Computed values

crystal; space group; case; theory; shear modulus of elasticity [GPa]; Young's modulus E [GPa]; measured
Sc2In3Al3S12; P312; -; r2SCAN meta-GGA; 9; 23; -
Ca3In2O4; P-3m1; -; r2SCAN meta-GGA; 20; 52; -
RbCeCuSe3; Cmcm; -; r2SCAN+rVV10; 19; 48; -
FeTa2O6; P42/mnm; -; r2SCAN+U; 88; 231; -
HfNi₃; Pm-3m; -; r2SCAN meta-GGA; 93; 241; -
CdGaAsS; Pmn21; -; r2SCAN+rVV10; 29; 75; -
InAs; R3m; -; r2SCAN+rVV10; 28; 73; InAs (F-43m): shear modulus = 28 GPa, Young's modulus = 74 GPa
Sc₂GeSe₄; R-3m; -; r2SCAN+rVV10; 23; 59; -
Mo₂SiS₆; P-3m1; -; r2SCAN+rVV10; 37; 91; -
CsScO(CO₃); P-62m; -; r2SCAN+rVV10; 41; 108; -
Cs2Bi2V2WO12; C2/c; -; r2SCAN meta-GGA; 17; 45; -
Ti5BeSb3; P63/mcm; no spin; r2SCAN+rVV10; 89.6; 218; -
Li₂BeGeS₄; Pc; -; r2SCAN meta-GGA; 27; 69; -
LiY₂AlB₈; Amm2; -; DFT (PBEsol); 163; 372; -
CsGaSb2; Pna21; -; r2SCAN+rVV10; 13; 33; -
Pb₂CdGeTe₄; R-3m; -; r2SCAN+rVV10; 24; 62; -